Simulation summary

We ran DFT (r2SCAN) on Al2FeCr3 (P4mm) and found that its imaginary dielectric function ε_2 (interband only) at 3 eV is 19 and its imaginary dielectric function ε_2 (interband only) at 5 eV is 9.5.